Calculated properties

HSE06 run on Au2Ag3Zn6 [C2/m], (100) surface, 6.2 Å film (remark: doubtful: it includes the strain energy of another functional's geometry) finished: surface energy = 0.71 J/m2
HISS run on CsBi2F7 [Cmmm], (100) surface, 10.9 Å film (remark: doubtful: it includes the strain energy of another functional's geometry) finished: surface energy = 0.24 J/m2
EAM (force field) run on AgCu₃ [R3̄m], (112̄0) face, 6.6 Å thin film finished: surface energy = 1.15 J/m2
PBEsol run on RhSbO₄ [P2₁/c], (010) face, 6.9 Å thin film finished: surface energy = 1.36 J/m2
PBEsol run on MgScZrIr [F4̄3m], (110) face, 4.7 Å thin film finished: surface energy = 1.29 J/m2
PBEsol run on Rb₂NbF₂Br₄ [C2/m], (110) face, 11.9 Å thin film finished: surface energy = 0.06 J/m2
HISS run on MgCu₂SiSe₃Te [Cm], (010) face, 4.1 Å thin film (remark: doubtful: it includes the strain energy of another functional's geometry) finished: surface energy = 0.43 J/m2
vdW-DF3-opt1 run on Mg₂InBi [Pmmn], (100) face, 13.3 Å thin film (remark: doubtful: it includes the strain energy of another functional's geometry) finished: surface energy = 0.44 J/m2